Calculated properties

Formula & Space group & Case & Functional & Mean outward shift of the defect site's first shell of neighbours [Å] & Largest shift of a host atom [Å] \\
\hline
ordered Mg$_2$Hf$_{0.5}$Ti$_{0.5}$O$_4$ & P222$_1$ & neutral magnesium-site vacancy (site 2 of 3), periodic cell with 28 atoms & DFT (r2SCAN) & 0.157 & 0.246 \\
AlAgLi$_2$ & F$\bar{4}$3m & neutral silver-on-aluminum antisite defect, periodic cell with 32 atoms & DFT (PBEsol) & 0.028 & 0.111 \\
ordered Si$_{0.125}$Ge$_{0.875}$ & P$\bar{4}$2m & neutral germanium-site vacancy (site 1 of 3), biaxially strained by -1.5% in the (001) plane, cell of 32 atoms & DFT (PBE) & -0.375 & 0.522 \\
ZnMg$_2$O$_3$ & P$\bar{3}$m1 & neutral magnesium-on-zinc antisite defect, 24-atom supercell under +1.2% (0001) biaxial strain ({111} of the parent cubic lattice) & DFT (LDA) & -0.019 & 0.019 \\
Mo2SSeTe2 & P3m1 & neutral Se vacancy (site 1 of 2), 36-atom cell & rev-vdW-DF2 & 0.046 & 0.107 \\
Al4P3As & Amm2 & neutral P vacancy (site 2 of 2), 32-atom cell & DFT (r2SCAN) & -0.109 & 0.395 \\
InGaNAs & R3m & neutral In-on-As antisite, 28-atom cell & DFT (PBE) & 0.117 & 0.201 \\
AlB$_3$N$_4$ & Amm2 & neutral boron-site vacancy (site 1 of 2), periodic cell with 48 atoms & DFT (PBEsol) & 0.238 & 0.273 \\